Formula & Space group & System & Method & Remark & Result \\
\hline
FeBi2F8 & C2/m & (001) surface, 8.8 Å film & HISS & - & highest spin moment of any atom 3.618 μ_B \\
IrCoLaGe2 & #119 & neutral point defect Ge_i, 25-atom simulation cell, with respect to the elemental phases & DFT (PBEsol) & - & defect formation enthalpy ΔHf 2.81 eV \\
VCaAs2O8 & #12 & (100) face, 8.0 Å slab & HSE06 hybrid DFT & - & net magnetization 0.08 Bohr magnetons per atom \\
In4SiCS2 & #121 & - & MS1 & - & calculated band-gap energy 0.77 eV \\
portlandite (CaH2O2) & - & - & DD-RSH-CAM & - & calculated width of the largest electronic gap close to EF 8.822 eV; calculated energy of the lowest unoccupied state relative to the highest occupied state 8.822 eV \\
Ga3Mg & #221 & - & DFT-LDA & - & DOS within ~0.2 eV of EF 0.352 states/eV per atom; average Fermi velocity 12.45 10⁵ m/s \\
Mo2NbSe4Te2 & #8 & 2D sheet, thickness of 2 layers & r²SCAN+D3(BJ) & - & DOS within ~0.2 eV of EF 0.566 states/eV per atom \\
GaAl3Sb3As & #160 & neutral point defect Al_As, 32 atoms per supercell & DFT (PBEsol) & doubtful: the moment doesn't fit the electron count, so bands are partly filled on this k-mesh & total spin moment per cell 0.887 μ_B; highest spin moment of any atom 0.053 μ_B \\
CuAl2-type In2Cu & I4/mcm & - & MACE-MPA-0 (machine-learned potential) & - & E_form 0.00 eV/atom \\
Ba2Ca2PBiO & #107 & neutral point defect Ca_i, 35-atom simulation cell, with respect to the elemental phases & r²SCAN+D3(BJ)-ATM & doubtful: it includes the strain energy of another functional's geometry & defect formation enthalpy ΔHf 2.31 eV \\
Cd3Mg2S4Te & #119 & point defect Au_Cd (next to 4 S), 1 out of 15 & r²SCAN+D3(BJ) & - & total spin moment per cell 1 μ_B; highest spin moment of any atom 0.170 μ_B \\
CdSn7O8 & Pmm2 & neutral H interstitial, 32-atom cell, from the pure elements & r²SCAN+rVV10 & - & defect formation enthalpy ΔHf -0.01 eV \\